HfO2 (P42/nmc), interstitial Mn | HSE06 (remark: this charge state isn't settled) | nearest-neighbour Mn–O distance, charge state 0: 2.16 Å | nearest-neighbour Mn–O distance, charge state -1: 2.16 Å | nearest-neighbour Mn–O distance, charge state -2: 2.01 Å